Simulation summary

| formula | system | functional | remark | energy change on moving the solute from a substitutional site in bulk Si to the most stable segregation site [eV] |
|---|---|---|---|---|
| As substituting for Si at the Σ13 (510)[001] symmetric tilt grain boundary in diamond-cubic Si | charge state +1, single solute atom in a 1.51 nm² boundary cell | hybrid DFT (HSE06) | not checked against measurements; no finite-size charge correction | -0.18 |